First-principles data

PET-OMat-S (machine-learned potential) predicts that a (010)-oriented NaY2ScS4 surface (C2/m) (3.9 Å slab) has an E_surf of 0.79 J/m².
GGA-PBEsol predicts that P incorporated on the Se sublattice in a sheet of HfSe2 (doped with 12.5% phosphorus, biaxially strained in-plane by -0.8%) has a z_max − z_min of the atomic positions of 3.216 Å, a mean dopant-site bond length (CN = 3) of 2.540 Å and a relative variation of the area per atom of 0.000 %.
PW91 predicts that a (100)-oriented GePb2 surface (I-4m2) (7.0 Å slab) has a density of states N(E) averaged over approximately EF ± 0.2 eV of 0.258 states/eV per atom.
GGA-PBEsol gives a neutral C vacancy defect in TaNbC (P3m1) (supercell size: 27 atoms) a density of states N(E) averaged over approximately EF ± 0.4 eV of 0.495 states/eV per atom.
GGA-PBEsol predicts that CaCu5 (P6/mmm) has a density of states N(E) averaged over approximately EF ± 0.4 eV of 0.398 states/eV per atom.
SCAN predicts that ZnCdS2 (P-4m2) (remark: doubtful: it includes the strain energy of another functional's geometry) has a ΔE_mix vs. F-43m ZnS and F-43m CdS of 18.11 meV per atom.
GGA-PBE gives Al incorporated on the Pt sublattice in a sheet of PtS2 (8.33% Al substitution) a workfunction of 6.33 eV.
revPBE predicts that a (11-20)-oriented NiPt surface (R-3m) (5.4 Å slab) has a density of states N(E) averaged over approximately EF ± 0.2 eV of 1.865 states/eV per atom, a near-EF spin polarization of -77.70 % and a largest local magnetic moment (spin contribution) of 0.969 Bohr magnetons.